Calculated properties

According to r2SCAN molecular dynamics, one impact of a neutral 25 eV He atom on pristine tungsten (100) surface (incident at 90° to the surface plane, undeflected path 1.29 Å from one W and 1.64 Å from a second, both in the topmost layer, target temperature 0 K, depth increasing inward from the highest host atom) (remark: one trajectory, not a mean) has an E_k(projectile) at t = 61.2 fs of 19.81 eV. At the r2SCAN molecular dynamics level, one impact of a neutral 50 eV Ar atom on dimerized Si(100) (2×1) with a single Br chemisorbed on every dimer atom (incident at 75° from the normal, on a line that passes 1.68 Å from Br 2.1 Å above the top and 0.29 Å from Br 2.1 Å above the top, slab at 0 K, depths below the host's highest atom, negative above it) (remark: one trajectory, not a mean) shows an E_k(projectile) at t = 0.8 fs of 50.03 eV, an E_k(projectile) at t = 5 fs of 50.03 eV, an E_k(projectile) at t = 9.2 fs of 50.03 eV, an E_k(projectile) at t = 13.4 fs of 50.04 eV, an E_k(projectile) at t = 17.6 fs of 50.03 eV and an E_k(projectile) at t = 21.7 fs of 49.86 eV. At the r2SCAN molecular dynamics level, one impact of a neutral 6.8 eV Xe atom on pristine platinum (111) surface (approach at 45° from perpendicular, extrapolated incoming path passing two first-layer Pt atoms at 0.92 and 1.05 Å, target temperature 0 K, depth increasing inward from the highest host atom) (remark: one trajectory, not a mean) shows an E_k(projectile) at t = 1.3 fs of 6.85 eV, an E_k(projectile) at t = 24 fs of 6.89 eV, an E_k(projectile) at t = 44.4 fs of 6.92 eV, an E_k(projectile) at t = 64.9 fs of 6.83 eV, an E_k(projectile) at t = 85.6 fs of 6.44 eV and an E_k(projectile) at t = 107.4 fs of 4.83 eV. At the r2SCAN molecular dynamics level, one impact of a neutral 15 eV Ar atom on amorphous SiO2 with 1.4 free OH per nm² (incident along the normal, aimed at a point 0.1 Å from the highest Si atom, on a line that passes 1.28 Å from O at the top and 1.96 Å from H 0.1 Å above the top, slab at 0 K, depths below the host's highest atom, negative above it) (remark: one trajectory, not a mean; a learned potential made the glass) shows an E_k(projectile) at t = 1.3 fs of 15.01 eV, an E_k(projectile) at t = 8.8 fs of 14.87 eV, an E_k(projectile) at t = 16.3 fs of 13.78 eV, an E_k(projectile) at t = 25.3 fs of 9.06 eV, an E_k(projectile) at t = 35.8 fs of 2.36 eV and an E_k(projectile) at t = 40.3 fs of 0.93 eV. According to r2SCAN molecular dynamics, one impact of a neutral 36 eV Ar atom on (0001) plane of graphite (incident along the normal, aimed at a point 0.1 Å from the highest C atom, on a line that passes 0.10 Å from C at the top and 1.36 Å from C at the top, slab at 0 K, depths below the host's highest atom, negative above it) (remark: one trajectory, not a mean) has an E_k(projectile) at t = 64.4 fs of 2.72 eV, an E_k(projectile) at t = 77.8 fs of 7.14 eV, an E_k(projectile) at t = 88.6 fs of 7.76 eV and an E_k(projectile) at t = 99.2 fs of 7.79 eV. At the r2SCAN molecular dynamics level, one impact of a neutral 15 eV Ar atom on one-layer-thick 2D MoS2 (incident along the normal, aimed at a point 0.1 Å from the highest atom, which is S, on a line that passes 0.10 Å from S at the top and 1.73 Å from Mo 1.6 Å below the top, slab at 0 K, depths below the host's highest atom, negative above it) (remark: one trajectory, not a mean) shows an E_k(projectile) at t = 94.8 fs of 0.87 eV, an E_k(projectile) at t = 124.6 fs of 1.18 eV and an E_k(projectile) at t = 150 fs of 1.20 eV. According to r2SCAN molecular dynamics, one impact of a neutral 5 eV H atom on adsorbate-free monoclinic HfO2(-111) (incident along the normal, aimed at a point 0.1 Å from the highest Hf atom, on a line that passes 1.69 Å from O at the top and 0.10 Å from Hf 0.9 Å below the top, slab at 0 K, depths below the host's highest atom, negative above it) (remark: one trajectory, not a mean) has an E_k(projectile) at t = 12.5 fs of 4.96 eV, an E_k(projectile) at t = 14.5 fs of 4.96 eV, an E_k(projectile) at t = 16.5 fs of 4.86 eV and an E_k(projectile) at t = 18.6 fs of 4.82 eV.